Computed values

formula  symmetry  case  theory  result  lab value
TiMo3Sn2  C2/m  -  r2SCAN meta-GGA  magnetic moment per atom 0.00 μB/atom  -
GaMn$_{6}$Nb$_{4}$Zn  P$\bar{3}$m1  -  r2SCAN meta-GGA  E$_{f}$ -0.13 eV per atom  -
C$_{2}$CoY  Amm2  -  r2SCAN meta-GGA  E$_{f}$ -0.38 eV per atom  -
Ti(CO3)2  R-3  -  r2SCAN+rVV10  calculated density 2.80 g cm⁻³; energy relative to competing phases 53 meV/atom; cohesive energy of the solid 6.16 eV per atom  -
Sc3Zr3OsSb2  P-62m  -  DFT (PBEsol)  calculated VBM–CBM gap 0.00 eV  -
NbCo2  I4/mmm  -  r2SCAN+rVV10  maximum local moment m$_{max}$ 1.69 μ_B; saturation magnetisation μ_0M_s 0.00 T; magnitude of the spin polarisation of the Fermi-level density of states 0.00 %; ferromagnetic stabilization energy relative to the lowest competing magnetic order -7.9 meV per magnetic atom  -
CoMnSi  P$\bar{6}$2m  (10$\bar{1}$1) slab  r2SCAN meta-GGA  E$_{surf}$ 1.96 J/m^2  -
PtTe$_{3}$V$_{2}$  P3m1  -  r2SCAN+rVV10  E$_{f}$ -0.38 eV per atom  -
AlCMn$_{3}$  Pm$\bar{3}$m  -  r2SCAN meta-GGA  V/N 12.4 A^3/atom  -
iron(III) telluride  C2/m  -  r2SCAN+rVV10  calculated density 7.10 g cm⁻³; energy relative to competing phases 95 meV/atom; cohesive energy of the solid 3.48 eV per atom; DOS(E$_{F}$) 0.59 per eV per atom  -
OZr$_{3}$  R$\bar{3}$c  -  r2SCAN meta-GGA  bulk modulus B$_{0}$ 139 GPa  -
InSb  R-3m  -  r2SCAN+rVV10  bulk modulus B$_{0}$ 44 GPa  InSb (zincblende, F-43m): bulk modulus 45.6 GPa (ultrasonic)
NO$_{2}$SiY  Pnma  -  r2SCAN meta-GGA  E$_{f}$ -2.56 eV per atom  -
Ag3AlP2  I-42d  -  r2SCAN+rVV10  E$_{f}$ -0.04 eV per atom  -
Al$_{3}$CoFe  R3m  -  r2SCAN meta-GGA  maximum local moment m$_{max}$ 1.67 μ_B; saturation magnetisation μ_0M_s 0.44 T; magnitude of the spin polarisation of the Fermi-level density of states 13 %; ferromagnetic stabilization energy relative to the lowest competing magnetic order 19 meV per magnetic atom  -
CuLi$_{5}$O$_{3}$  Cccm  -  r2SCAN meta-GGA  E$_{f}$ -1.73 eV per atom  -
La$_{2}$NiS$_{5}$Zn  P2$_{1}$  -  r2SCAN+rVV10  maximum local moment m$_{max}$ 1.30 μ_B; saturation magnetisation μ_0M_s 0.00 T; ferromagnetic stabilization energy relative to the lowest competing magnetic order -57 meV per magnetic atom  -
Li$_{3}$MoN$_{3}$  Cc  (010) slab  r2SCAN meta-GGA  E$_{surf}$ 0.92 J/m^2  -
Ag$_{6}$F$_{12}$Sn  R$\bar{3}$  (0001) slab  r2SCAN meta-GGA  E$_{surf}$ 0.22 J/m^2  -
BaGeTeO6  P312  -  HSE06 hybrid DFT  calculated smallest direct gap 5.19 eV  -
FIn$_{2}$Li$_{3}$Se$_{4}$  P2$_{1}$  -  r2SCAN meta-GGA  calculated density 4.19 g cm⁻³; energy relative to competing phases 38 meV/atom; cohesive energy of the solid 3.49 eV per atom  -
scandium thiophosphate  P$\bar{1}$  no spin  r2SCAN+rVV10  calculated VBM–CBM gap 2.37 eV  -
Co$_{2}$InNi$_{3}$  Cm  -  r2SCAN meta-GGA  calculated density 8.93 g cm⁻³; energy relative to competing phases 41 meV/atom; cohesive energy of the solid 4.35 eV per atom; DOS(E$_{F}$) 0.52 per eV per atom  -
O$_{13}$Sr$_{5}$Ti$_{5}$  P$\bar{1}$  -  r2SCAN+U  E$_{f}$ -3.22 eV per atom  -